DFT results

Crystal & Symmetry & System & Method & Remark & Effective mass of electrons [m₀] & expt. \\
\hline
Sn3GeSi2N8 & Pm & - & PBE & - & 0.24 & - \\
Pb₂ZrSnO₆ & P4mm, no. 99 & - & r2SCAN & - & 0.36 & - \\
CaH₂O₂ & P-3m1, no. 164 & -1.5% biaxial strain in the (0001) plane & rSCAN & - & 0.49 & - \\
ScSbTe₃ & C2, no. 5 & - & LDA & doubtful: the gap is so narrow that the bands may be inverted & 0.21 & - \\
ordered Ba₀.₅Sr₀.₅TiO₃ & I4mm, no. 107 & +3% shear strain between [001] and [100] & PBE & - & 0.81 & - \\
LiSrLaTi₃O₉ & P3m1, no. 156 & - & PBE & - & 0.98 & - \\
cubic BaTiO₃ & - & +1.5% biaxial strain in the (001) plane & r2SCAN & - & 0.63 & unstrained BaTiO3 (phase not stated): electron mass 10 m_e (smallest effective mass, slightly oxygen-deficient) \\
BaSr₂Sn₃O₉ & P-3m1, no. 164 & - & PBE & doubtful: the gap is so narrow that the bands may be inverted & 0.11 & - \\
GeSn₂N₄ & P2₁/m, no. 11 & -1.5% uniaxial strain along [001] & r2SCAN & - & 0.15 & - \\
ScCu₂InO₄ & C2/m, no. 12 & +3% biaxial strain in the (010) plane & PBEsol & - & 0.48 & - \\
LaScY₂O₆ & R3, no. 146 & - & r²SCAN+rVV10 & - & 0.74 & - \\
ordered Ga₀.₈Al₀.₂P & Cm, no. 8 & -1% biaxial strain in the (001) plane & PBEsol & doubtful & 0.32 & - \\
orthorhombic MgGeN₂ & - & +3% uniaxial strain along [010] & GLLB-SC & - & 0.28 & - \\
PAsO₄ & Pnma, no. 62 & - & LDA & - & 1.19 & - \\
ordered NaTa₀.₅Nb₀.₅O₃ & P4/mmm, no. 123 & - & r²SCAN+rVV10 & doubtful & 0.43 & - \\
beta-NaFeO2-type ZnGeN₂ & - & +4.5% shear strain between [001] and [010] & PBE+D3(BJ) & - & 0.17 & - \\
4H-ZnS & - & +1.6% biaxial strain in the (10-10) plane, other dimensions held & PBEsol & - & 0.16 & unstrained ZnS (hexagonal (C6v)): electron mass 0.28 m_e (single crystal) \\
ZnInAlO₄ & Imma, no. 74 & - & PBE & - & 0.24 & - \\
Sn2GeSi3N8 & Pm & +1% biaxial strain in the (001) plane & PBEsol & - & 0.32 & - \\
In₂YAl₃N₆ & Cm, no. 8 & +0.5% biaxial strain in the (001) plane & PBEsol & - & 0.21 & - \\
monoclinic Li₂MnO₃ & - & - & LDA & doubtful & 3.35 & - \\
ordered Sc₀.₂₅Al₀.₂₅Ga₀.₅N & Pm, no. 6 & +1.8% shear strain between [001] and [100] & PBEsol & - & 0.26 & - \\
ordered Cs₀.₅K₀.₅GeCl₃ & P4/mmm, no. 123 & - & PBEsol & doubtful: the result may have an error that comes from the set-up or the analysis & 0.12 & - \\
K₂LiBiCl₆ & P4/mmm, no. 123 & - & PBE & - & 0.23 & - \\
NaSi & C2/c, no. 15 & +2.4% biaxial strain in the (001) plane & PBEsol & - & 0.28 & - \\
Sc₂Ge₂Te₅ & P-3m1, no. 164 & - & vdW-DF-cx & - & 0.50 & - \\
NaN3 & C2/m & at 4.5 GPa & PBEsol+D3(BJ) & doubtful & 1.09 & - \\
MgLu₂O₄ & I4/mmm, no. 139 & on the lattice of MgSc2O4 & PBE & - & 0.37 & - \\
GaAl₂BN₄ & Pmm2, no. 25 & - & vdW-DF-C09 & - & 0.33 & - \\
TlCl & Cmcm, no. 63 & +1% biaxial strain in the (100) plane, other dimensions held & PBEsol & doubtful & 0.29 & unstrained TlCl (Pm-3m): electron mass 0.56 m_e (polaron mass, low temperature, cyclotron resonance) \\
ordered TiSn₀.₅Ge₀.₅O₄ & Cmm2, no. 35 & - & TPSS & - & 1.45 & - \\
SnSi₂O₆ & C222, no. 21 & at 7.5 GPa & PBE & - & 0.65 & - \\